Calculated properties

Crystal  Space group  System  Method  Remark  Defect formation energy [eV]
RhCu7  Fm-3m  neutral N interstitial, 32-atom cell, Rh-rich  r2SCAN+SOC  -  1.54
tetragonal AlFeSi  No. 107  neutral Fe-on-Al antisite (Fe<sub>Al</sub>), 27-atom supercell, referenced to the pure elements  MACE-MPA-0 (machine-learned potential)  -  0.56
rhombohedral Na<sub>2</sub>O<sub>6</sub>SiTe  No. 146  neutral Te monovacancy (V<sub>Te</sub>), 40-atom supercell, referenced to the pure elements  r2SCAN+D3(BJ)  doubtful: it includes the strain energy of another functional's geometry  12.53
monoclinic As<sub>3</sub>GaIn<sub>5</sub>P<sub>3</sub>  No. 6  neutral In monovacancy (V<sub>In</sub>) (site 4 of 5), 24-atom supercell, referenced to the pure elements  SOGGA  doubtful  3.66
cubic InIr<sub>2</sub>Mg  No. 225  neutral Mg-on-In antisite (Mg<sub>In</sub>), 32-atom supercell, referenced to the pure elements  hybrid DFT (HSE06)  doubtful: it includes the strain energy of another functional's geometry  0.14
monoclinic MgO<sub>8</sub>Ta<sub>2</sub>Ti  No. 5  neutral Ta monovacancy (V<sub>Ta</sub>) (8-fold site), 48-atom supercell, referenced to the pure elements  DFT (PBEsol)  doubtful  16.23
rhombohedral BiKSe<sub>2</sub>  No. 160  neutral Bi monovacancy (V<sub>Bi</sub>), 28-atom supercell, referenced to the pure elements  DFT (r2SCAN)  -  4.50
rhombohedral CrGa<sub>3</sub>Rh<sub>4</sub>  No. 166  neutral Ga-on-Rh antisite (Ga<sub>Rh</sub>) (8-fold site), 32-atom supercell, referenced to the pure elements  PET-OMat-S (machine-learned potential)  -  1.69
Zr4Ni7Ge6  Im-3m  neutral Zr-on-Ni antisite (4-fold site), 34-atom cell, from the pure elements  MACE-MPA-0 (machine-learned potential)  -  2.10
monoclinic BaBr<sub>2</sub>O<sub>6</sub>  No. 15  neutral O monovacancy (V<sub>O</sub>) (site 1 of 3), 36-atom supercell, referenced to the pure elements  MACE-MPA-0+D3(BJ) (machine-learned potential)  -  0.89
tetragonal Ge<sub>2</sub>TaZr<sub>2</sub>  No. 127  neutral Ta monovacancy (V<sub>Ta</sub>), 40-atom supercell, referenced to the pure elements  DFT (PBEsol)  -  2.53
monoclinic Au<sub>6</sub>Ga<sub>2</sub>Sr  No. 12  neutral Au monovacancy (V<sub>Au</sub>) (9-fold site), 36-atom supercell, referenced to the pure elements  DFT (PBEsol)  -  0.66